Simulation summary

HfZrO4 (space group Pc), La on Zr's site next to interstitial H, polar orthorhombic phase, Hf and Zr in alternate (001) planes, charge -1, spin 1/2, about C1 symmetry, nucleus: Zr with 7 O at 2.12 to 2.38 Å and 1 H at 2.43 Å, with the most spin / DD-PBE0 on HSE06 geometries (remark: hardly checked against measurements for such a metal; this charge is never the stable one; much of the isotropic part may be the PAW potential's error; the isotropic part is numerically unsure by about 3 MHz; the orbital term is left out, and may be large; the isotropic part lacks core polarization) / isotropic ⁹¹Zr hyperfine coupling a 83.0 MHz
CHC(C)O* dissociation into CCO* and CH* on the Al/Ru-terminated RuAl(110) surface / rev-vdW-DF2 / C-C distance in the transition state (breaking bond) 1.94 Å / magnitude of the transition state's imaginary frequency (rigid slab) 350 cm-1 / net Bader charge on the adsorbate in the transition state -1.54 e / zero-point correction to the forward barrier -0.03 eV
intermediate complex in the ligand exchange RhHF5 + SiH4 → RhH2F4 + SiH3F in the gas phase, quartet, whose only reacting bonds are the old Rh-F and the new Si-F / ωB97X-D3(BJ) / Si-F distance (bond that the reaction forms) 1.65 Å / Si-F Mayer bond order (bond that the reaction forms) 0.86
H-elimination step cyclo[C(CHCH)CH(O)CHCHCH]* → cyclo[C(CHC)CH(O)CHCHCH]* + H* on an Rh(100) slab / rev-vdW-DF2 / C-H distance in the transition state (breaking bond) 1.53 Å / magnitude of the transition state's imaginary frequency (rigid slab) 724 cm-1 / net Bader charge on the adsorbate in the transition state -0.89 e / zero-point correction to the forward barrier -0.17 eV
amorphous In-Ga-Zn oxide (In:Ga:Zn = 5:1:3), O atom (bonded to 1 In and 2 Zn at 1.90 to 2.00 Å), defect-free, quenched sample 6 / r2SCAN (remark: such values missed their lab check; a learned potential made the glass) / quadrupole coupling C_Q of ¹⁷O 4.10 MHz / field-gradient asymmetry η 0.24
Mn diffusion along the Σ27 (115)[1-10] symmetric tilt grain boundary in fcc Cu / r2SCAN (remark: this method missed its lab check) / activation energy including any defect formation (along [1-10]) 1.53 eV / activation energy including any defect formation (along [55-2]) 1.86 eV
gas-phase dissociation ScH(iPr)2 → ScH(iPr) + iPr / r2SCAN-D4//ωB97X-D3(BJ) (remark: not checked against measurements) / bond dissociation energy at 0 K 2.55 eV
Al on Si's site near the interface of SiO2 on the polar faces of 4H-SiC, 0.6 Å into the 4H-SiC from interface 1, the Si face, (0001), of 4H-SiC against SiO2 / r2SCAN (remark: one site in one model; shallow levels aren't counted) / stable charge with the Fermi level at the VBM of 4H-SiC 0.00 e / stable charge with the Fermi level at the CBM of 4H-SiC -1 e